| compound | space group | case | functional | result |
|---|---|---|---|---|
| Ti$_{5}$Cu$_{2}$Al$_{3}$ | P$\bar{1}$ | neutral antisite Cu on the Ti sublattice (next to 8 Al and 4 Ti), 30-atom cell | HSEsol | density of electronic states g(E) within roughly 0.4 eV on either side of the Fermi level 0.622 states/eV per atom |
| Sr$_{2}$Au$_{4}$InGa$_{3}$ | P$\bar{4}$m2 | neutral Sr vacancy, 30-atom cell | r²SCAN | density of electronic states g(E) within roughly 0.4 eV on either side of the Fermi level 0.428 states/eV per atom |
| Sc$_{3}$RuAg$_{2}$ | P4/mmm | - | WC | density of electronic states g(E) within roughly 0.4 eV on either side of the Fermi level 0.733 states/eV per atom |
| Ti$_{2}$MnTe$_{6}$ | - | neutral Ti vacancy in a sheet, 27-atom cell | GGA-PBEsol | density of electronic states g(E) within roughly 0.4 eV on either side of the Fermi level 0.567 states/eV per atom; spin polarization near the Fermi level -10.80 %; net spin magnetization integrated over the cell 7.109 Bohr magnetons; highest spin moment of any atom 2.776 Bohr magnetons |
| ZrTi6VN4 | Amm2 | neutral Ti vacancy (site 2 of 3), 24-atom cell | TASK | density of electronic states g(E) within roughly 0.4 eV on either side of the Fermi level 0.504 states/eV per atom |
| TiIr | P4/mmm | - | vdW-DF-cx | density of electronic states g(E) within roughly 0.4 eV on either side of the Fermi level 0.955 states/eV per atom |
| Ru$_{2}$Cl$_{5}$I | Amm2 | - | optB86b-vdW | density of electronic states g(E) within roughly 0.4 eV on either side of the Fermi level 0.716 states/eV per atom |
| SrTi$_{4}$O$_{8}$ | R$\bar{3}$m | substitutional Y on the Sr site, 1 in 4 | OFR2 | density of electronic states g(E) within roughly 0.4 eV on either side of the Fermi level 0.543 states/eV per atom |